Within r2SCAN-D4//ωB97X-D3(BJ), the reactant complex of the gas-phase ligand exchange Pt(CH3)2(cod) + Al(N(CH3)2)3 → Pt(N(CH3)2)(CH3)(cod) + Al(N(CH3)2)2(CH3) (singlet; cod: 1,5-cyclooctadiene) (remark: not checked against measurements) is found to have an enthalpy at 298 K relative to the separated reactants of -30.3 kJ/mol.

Within PW6B95-D3(BJ)//ωB97X-D3(BJ), the reactant complex of the gas-phase reaction Ta(N(CH3)2)5 + SiH3OH → Ta(N(CH3)2)4(OSiH3) + HN(CH3)2 (singlet; second reactant: a molecular model of a lone silanol, in its smallest model; surface modeled: silica) (remark: not checked against measurements) is found to have an enthalpy at 298 K relative to the separated reactants of -29.9 kJ/mol.

the pre-reactive complex of the abstraction NbF5 + GeH3 → NbF4 + GeH3F in the gas phase (doublet) was studied in r2SCAN-D4//ωB97X-D3(BJ) (remark: not checked against measurements), where its enthalpy at 298 K relative to the separated reactants equals -19.0 kJ/mol.

Within r2SCAN-D4//ωB97X-D3(BJ), the reactant complex (RC) for the insertion reaction Nb(CH3)3Cl2 + SiF2 → Nb(SiClF2)(CH3)3Cl in the gas phase (singlet) (remark: not checked against measurements) is found to have an enthalpy at 298 K relative to the separated reactants of -21.7 kJ/mol.

Within ωB97M-V//ωB97X-D3(BJ), the pre-reaction complex for the gas-phase abstraction reaction RhH(CO)4 + Cl → Rh(CO)4 + HCl (doublet) (remark: not checked against measurements) is found to have an enthalpy at 298 K relative to the separated reactants of -114.5 kJ/mol.

Within r2SCAN-D4//ωB97X-D3(BJ), the reactant complex of the gas-phase ligand exchange ScHBr2 + SiH4 → ScH2Br + SiH3Br (singlet) (remark: not checked against measurements) is found to have an enthalpy at 298 K relative to the separated reactants of -39.6 kJ/mol.

the reactant complex of the gas-phase abstraction Mo(PhMe)2 + H → Mo(cyclo[C(CH2)CHCHCHCHCH])(PhMe) + H2 (doublet) was studied in r2SCAN-D4//ωB97X-D3(BJ) (remark: not checked against measurements), where its enthalpy at 298 K relative to the separated reactants equals -5.7 kJ/mol.

Within PBE0-D3(BJ)//ωB97X-D3(BJ), the entrance-channel complex of the gas-phase AlF3 + HBr → AlBrF2 + HF protolysis (singlet) (remark: not checked against measurements) is found to have an enthalpy at 298 K relative to the separated reactants of -47.2 kJ/mol.